## bare Si(100), with buckled dimers (p(2×2)), one impact of a neutral 25 eV Ne atom, incident along the normal, on a line that passes 1.79 Å from Si at the top and 0.84 Å from Si 1.4 Å below the top, slab at 0 K, at the moment of the greatest force on the projectile
RPBE on r²SCAN geometries results
remark: not checked against measurements; one trajectory, not a mean
potential energy (relative to the slab at rest and the projectile far away): 9.03 eV

## Si3N4 (amorphous, rearranged, with NH2 and NH), one impact of a neutral 25 eV O atom, 0 K slab, normal-incidence trajectory whose line lies 1.12 Å from N 4.2 Å under the top and 0.41 Å from Si 5.2 Å under the top, taken at the projectile's force maximum
r²SCAN results
remark: not checked against measurements; one trajectory, not a mean; a learned potential made the glass
potential energy (relative to the slab at rest and the projectile far away): 11.46 eV